DFT results

MgNiO2 [I41/amd, No. 141] by r²SCAN+U => free path beyond which half of the heat is carried at 300 K by the Boltzmann equation in r2SCAN+U 417.5 nm, share of the heat-carrying phonons' scattering that is by four-phonon collisions at 300 K by the Boltzmann equation in r2SCAN+U 5.8 %
Ti2V4O9 [P-3c1, No. 165] by r²SCAN+U => free path beyond which half of the heat is carried at 300 K by the Boltzmann equation in r2SCAN+U 69.7 nm, share of the heat-carrying phonons' scattering that is by four-phonon collisions at 300 K by the Boltzmann equation in r2SCAN+U 3.0 %
NiPtO3 [P21/c, No. 14] by r²SCAN+U => free path beyond which half of the heat is carried at 300 K by the Boltzmann equation in r2SCAN+U 97.7 nm, share of the heat-carrying phonons' scattering that is by four-phonon collisions at 300 K by the Boltzmann equation in r2SCAN+U 3.0 %
HP-(VO)2P2O7 by r²SCAN+U => free path beyond which half of the heat is carried at 300 K by the Boltzmann equation in r2SCAN+U 62.3 nm, share of the heat-carrying phonons' scattering that is by four-phonon collisions at 300 K by the Boltzmann equation in r2SCAN+U 8.8 %